{"compound": "PbAsO2Cl", "space_group": "P212121", "method": "r2SCAN shifted to the HSE06 gap with spin–orbit coupling", "direct absorption edge (α = 1 μm⁻¹) [eV]": 4.00, "calculated energy difference ΔE (absorption onset minus band gap) [eV]": 0.08, "direct absorption edge (α = 10 μm⁻¹) [eV]": 4.26, "direct-transition absorption coefficient α(589 nm) [per μm]": 0.00, "ideal PCE at 0.5 μm absorber thickness (direct transitions only) [%]": 0.0}
{"compound": "KIrBeH6", "space_group": "P312, no. 149", "method": "r2SCAN shifted to the HSE06 gap", "direct absorption edge (α = 1 μm⁻¹) [eV]": 4.31, "calculated energy difference ΔE (absorption onset minus band gap) [eV]": 0.87, "direct absorption edge (α = 10 μm⁻¹) [eV]": 4.84, "direct-transition absorption coefficient α(589 nm) [per μm]": 0.00, "ideal PCE at 0.5 μm absorber thickness (direct transitions only) [%]": 0.0}
{"compound": "SbP3O9", "space_group": "Cc", "method": "r2SCAN shifted to the HSE06 gap", "direct absorption edge (α = 1 μm⁻¹) [eV]": 6.13, "calculated energy difference ΔE (absorption onset minus band gap) [eV]": 0.08, "direct absorption edge (α = 10 μm⁻¹) [eV]": 6.24, "direct-transition absorption coefficient α(589 nm) [per μm]": 0.00, "ideal PCE at 0.5 μm absorber thickness (direct transitions only) [%]": 0.0}
{"compound": "LiMgBrCl2", "space_group": "P21/m", "method": "r2SCAN+rVV10 shifted to the HSE06 gap", "direct absorption edge (α = 1 μm⁻¹) [eV]": 6.36, "calculated energy difference ΔE (absorption onset minus band gap) [eV]": 0.07, "direct absorption edge (α = 10 μm⁻¹) [eV]": 7.01, "direct-transition absorption coefficient α(589 nm) [per μm]": 0.00, "ideal PCE at 0.5 μm absorber thickness (direct transitions only) [%]": 0.0}
{"compound": "Na2SrUF8", "space_group": "I-4m2, no. 119", "method": "r2SCAN+U shifted to the HSE06 gap", "direct absorption edge (α = 1 μm⁻¹) [eV]": 6.66, "calculated energy difference ΔE (absorption onset minus band gap) [eV]": 3.23, "direct absorption edge (α = 10 μm⁻¹) [eV]": 6.77, "direct-transition absorption coefficient α(589 nm) [per μm]": 0.00, "ideal PCE at 0.5 μm absorber thickness (direct transitions only) [%]": 0.1}
{"compound": "C8H14Cu2N6O5", "space_group": "C2/c, no. 15", "method": "r2SCAN+rVV10 shifted to the HSE06 gap", "direct absorption edge (α = 1 μm⁻¹) [eV]": 3.90, "calculated energy difference ΔE (absorption onset minus band gap) [eV]": 0.02, "direct absorption edge (α = 10 μm⁻¹) [eV]": 3.90, "direct-transition absorption coefficient α(589 nm) [per μm]": 0.00, "ideal PCE at 0.5 μm absorber thickness (direct transitions only) [%]": 0.1}
{"compound": "TlMnSnBr5", "space_group": "C2/c, no. 15", "method": "r2SCAN+U+rVV10 shifted to the HSE06 gap", "direct absorption edge (α = 1 μm⁻¹) [eV]": 3.44, "calculated energy difference ΔE (absorption onset minus band gap) [eV]": 0.15, "direct absorption edge (α = 10 μm⁻¹) [eV]": 3.68, "direct-transition absorption coefficient α(589 nm) [per μm]": 0.00, "ideal PCE at 0.5 μm absorber thickness (direct transitions only) [%]": 1.4}
{"compound": "Ba3Ti4Ta4O21", "space_group": "C2/c, no. 15", "method": "r2SCAN shifted to the HSE06 gap", "direct absorption edge (α = 1 μm⁻¹) [eV]": 4.37, "calculated energy difference ΔE (absorption onset minus band gap) [eV]": 0.56, "direct absorption edge (α = 10 μm⁻¹) [eV]": 4.64, "direct-transition absorption coefficient α(589 nm) [per μm]": 0.00, "ideal PCE at 0.5 μm absorber thickness (direct transitions only) [%]": 0.0}
{"compound": "Pd(O2)Cl2", "space_group": "P-1, no. 2", "method": "r2SCAN+rVV10 shifted to the HSE06 gap", "direct absorption edge (α = 1 μm⁻¹) [eV]": 3.16, "calculated energy difference ΔE (absorption onset minus band gap) [eV]": 0.47, "direct absorption edge (α = 10 μm⁻¹) [eV]": 3.88, "direct-transition absorption coefficient α(589 nm) [per μm]": 0.00, "ideal PCE at 0.5 μm absorber thickness (direct transitions only) [%]": 2.5}
{"compound": "Tl2BeCl4", "space_group": "P21/m, no. 11", "method": "r2SCAN+rVV10 shifted to the HSE06 gap", "direct absorption edge (α = 1 μm⁻¹) [eV]": 4.66, "calculated energy difference ΔE (absorption onset minus band gap) [eV]": 0.09, "direct absorption edge (α = 10 μm⁻¹) [eV]": 5.15, "direct-transition absorption coefficient α(589 nm) [per μm]": 0.00, "ideal PCE at 0.5 μm absorber thickness (direct transitions only) [%]": 0.0}
{"compound": "C16H20N2O", "space_group": "C2", "method": "r2SCAN+rVV10 shifted to the HSE06 gap", "direct absorption edge (α = 1 μm⁻¹) [eV]": 4.86, "calculated energy difference ΔE (absorption onset minus band gap) [eV]": 0.36, "direct absorption edge (α = 10 μm⁻¹) [eV]": 5.41, "direct-transition absorption coefficient α(589 nm) [per μm]": 0.00, "ideal PCE at 0.5 μm absorber thickness (direct transitions only) [%]": 0.0}
{"compound": "Re2O5(SO4)2", "space_group": "Pbcm", "method": "r2SCAN+rVV10 shifted to the HSE06 gap", "direct absorption edge (α = 1 μm⁻¹) [eV]": 3.76, "calculated energy difference ΔE (absorption onset minus band gap) [eV]": 0.06, "direct absorption edge (α = 10 μm⁻¹) [eV]": 4.31, "direct-transition absorption coefficient α(589 nm) [per μm]": 0.00, "ideal PCE at 0.5 μm absorber thickness (direct transitions only) [%]": 0.4}
{"compound": "RbAgCdBr4", "space_group": "P21/m, no. 11", "method": "r2SCAN+rVV10 shifted to the HSE06 gap", "direct absorption edge (α = 1 μm⁻¹) [eV]": 3.70, "calculated energy difference ΔE (absorption onset minus band gap) [eV]": 0.18, "direct absorption edge (α = 10 μm⁻¹) [eV]": 4.78, "direct-transition absorption coefficient α(589 nm) [per μm]": 0.00, "ideal PCE at 0.5 μm absorber thickness (direct transitions only) [%]": 0.5}
{"compound": "Li4CoSnO6", "space_group": "C2, no. 5", "method": "r2SCAN+U shifted to the HSE06 gap", "direct absorption edge (α = 1 μm⁻¹) [eV]": 3.33, "calculated energy difference ΔE (absorption onset minus band gap) [eV]": 0.17, "direct absorption edge (α = 10 μm⁻¹) [eV]": 3.52, "direct-transition absorption coefficient α(589 nm) [per μm]": 0.00, "ideal PCE at 0.5 μm absorber thickness (direct transitions only) [%]": 2.0}
{"compound": "Ni2Se3O8", "space_group": "C2/c, no. 15", "method": "r2SCAN+U shifted to the HSE06 gap", "direct absorption edge (α = 1 μm⁻¹) [eV]": 4.72, "calculated energy difference ΔE (absorption onset minus band gap) [eV]": 0.11, "direct absorption edge (α = 10 μm⁻¹) [eV]": 5.05, "direct-transition absorption coefficient α(589 nm) [per μm]": 0.00, "ideal PCE at 0.5 μm absorber thickness (direct transitions only) [%]": 0.0}
{"compound": "TlPrIn2I6", "space_group": "R3, no. 146", "method": "r2SCAN+rVV10 shifted to the HSE06 gap", "remark": "4f levels left out", "direct absorption edge (α = 1 μm⁻¹) [eV]": 3.04, "calculated energy difference ΔE (absorption onset minus band gap) [eV]": 0.16, "direct absorption edge (α = 10 μm⁻¹) [eV]": 3.14, "direct-transition absorption coefficient α(589 nm) [per μm]": 0.00, "ideal PCE at 0.5 μm absorber thickness (direct transitions only) [%]": 3.8}
{"compound": "Mg2TeSe", "space_group": "Cm, no. 8", "method": "r2SCAN+rVV10 shifted to the HSE06 gap", "direct absorption edge (α = 1 μm⁻¹) [eV]": 3.29, "calculated energy difference ΔE (absorption onset minus band gap) [eV]": 0.27, "direct absorption edge (α = 10 μm⁻¹) [eV]": 4.42, "direct-transition absorption coefficient α(589 nm) [per μm]": 0.00, "ideal PCE at 0.5 μm absorber thickness (direct transitions only) [%]": 2.6}
{"compound": "CsSnIO6", "space_group": "P312, no. 149", "method": "r2SCAN shifted to the HSE06 gap", "direct absorption edge (α = 1 μm⁻¹) [eV]": 4.88, "calculated energy difference ΔE (absorption onset minus band gap) [eV]": 0.71, "direct absorption edge (α = 10 μm⁻¹) [eV]": 5.28, "direct-transition absorption coefficient α(589 nm) [per μm]": 0.00, "ideal PCE at 0.5 μm absorber thickness (direct transitions only) [%]": 0.0}
{"compound": "K2Hg(NO3)2", "space_group": "C2/m", "method": "r2SCAN shifted to the HSE06 gap", "direct absorption edge (α = 1 μm⁻¹) [eV]": 4.34, "calculated energy difference ΔE (absorption onset minus band gap) [eV]": 0.29, "direct absorption edge (α = 10 μm⁻¹) [eV]": 4.38, "direct-transition absorption coefficient α(589 nm) [per μm]": 0.00, "ideal PCE at 0.5 μm absorber thickness (direct transitions only) [%]": 0.0}
{"compound": "HgTiTeO6", "space_group": "P-31c, no. 163", "method": "r2SCAN shifted to the HSE06 gap", "direct absorption edge (α = 1 μm⁻¹) [eV]": 3.83, "calculated energy difference ΔE (absorption onset minus band gap) [eV]": 0.87, "direct absorption edge (α = 10 μm⁻¹) [eV]": 4.42, "direct-transition absorption coefficient α(589 nm) [per μm]": 0.00, "ideal PCE at 0.5 μm absorber thickness (direct transitions only) [%]": 0.2}
{"compound": "Fr3Rb2IO6", "space_group": "C2/m, no. 12", "method": "r2SCAN shifted to the HSE06 gap", "direct absorption edge (α = 1 μm⁻¹) [eV]": 3.68, "calculated energy difference ΔE (absorption onset minus band gap) [eV]": 0.77, "direct absorption edge (α = 10 μm⁻¹) [eV]": 4.82, "direct-transition absorption coefficient α(589 nm) [per μm]": 0.00, "ideal PCE at 0.5 μm absorber thickness (direct transitions only) [%]": 0.9}
{"compound": "C16H17CuNO4S", "space_group": "P-1, no. 2", "method": "r2SCAN+rVV10 shifted to the HSE06 gap", "direct absorption edge (α = 1 μm⁻¹) [eV]": 3.45, "calculated energy difference ΔE (absorption onset minus band gap) [eV]": 0.44, "direct absorption edge (α = 10 μm⁻¹) [eV]": 4.12, "direct-transition absorption coefficient α(589 nm) [per μm]": 0.00, "ideal PCE at 0.5 μm absorber thickness (direct transitions only) [%]": 0.6}
{"compound": "CoFe(PO4)F", "space_group": "Cc", "method": "r2SCAN+U shifted to the HSE06 gap", "direct absorption edge (α = 1 μm⁻¹) [eV]": 4.17, "calculated energy difference ΔE (absorption onset minus band gap) [eV]": 0.60, "direct absorption edge (α = 10 μm⁻¹) [eV]": 6.51, "direct-transition absorption coefficient α(589 nm) [per μm]": 0.00, "ideal PCE at 0.5 μm absorber thickness (direct transitions only) [%]": 0.2}
{"compound": "Cs3PdBr5", "space_group": "P4/mbm, no. 127", "method": "r2SCAN+rVV10 shifted to the HSE06 gap", "direct absorption edge (α = 1 μm⁻¹) [eV]": 2.94, "calculated energy difference ΔE (absorption onset minus band gap) [eV]": 0.05, "direct absorption edge (α = 10 μm⁻¹) [eV]": 3.44, "direct-transition absorption coefficient α(589 nm) [per μm]": 0.00, "ideal PCE at 0.5 μm absorber thickness (direct transitions only) [%]": 4.8}